First-principles data

r2SCAN gives the 24 Zn atoms in amorphous InGaZnO4 of low density (4.75 g/cm³) (defect-free, quenched sample 6) (remark: not checked against measurements; a learned potential made the glass) an average initial-state Zn 1s binding energy shift of the 4 atoms coordinated by 3 O, relative to the average over all Zn atoms of 0.79 eV and an average initial-state Zn 1s binding energy shift of the 18 atoms coordinated by 4 O, relative to the average over all Zn atoms of -0.18 eV.
transition-state theory on optB88-vdW//r2SCAN+rVV10 gives H2O adsorbed on a full inhibitor layer of 1,2,4-triazole (bound by triazole + OH* → C2H2N3* + H2O; 3.4 per nm²) on a-SiO<sub>2</sub> (4.1 OH/nm²) (surface cell area 1.45 nm²) (remark: r2SCAN+rVV10 missed its lab check on layers' densities and losses; one patch of a glass that a learned potential made; the slab has a lower form) an Arrhenius activation energy of molecular desorption at 250 °C of 0.52 eV, a common logarithm of k<sub>des</sub> in s⁻¹ for the molecularly adsorbed species leaving intact at 150 °C of 10.9, a common logarithm of k<sub>des</sub> in s⁻¹ for the molecularly adsorbed species leaving intact at 250 °C of 12.1 and a common logarithm of k<sub>des</sub> in s⁻¹ for the molecularly adsorbed species leaving intact at 350 °C of 12.9.